Crystal; Space group; Case; expt.; Method; Remark; Result
ordered Ga0.5Al0.5As; Ima2; -; -; DFT-LDA; doubtful: it includes the strain energy of another functional's geometry; formation energy -0.39 eV per atom
MnReS4; P-1; -1.5% uniaxial strain parallel to [001]; -; PBE+D3(BJ); -; "total energy per atom referenced to zero strain 2.748 meV/atom; σ_uniaxial (tensile > 0) -3.319 GPa"
magnesium dititanate (MgTi2O5); Pmmn; -; MgTi2O5 (Cmcm): band gap 3.6 eV (298 K); AM05; -; calculated energy band gap 3.02 eV
CuPt-type In0.5Ga0.5P; -; (0001) in-plane biaxial strain of +2%; -; DFT-LDA; -; "total energy per atom referenced to zero strain 8.986 meV/atom; average in-plane stress (tensile positive) 3.085 GPa"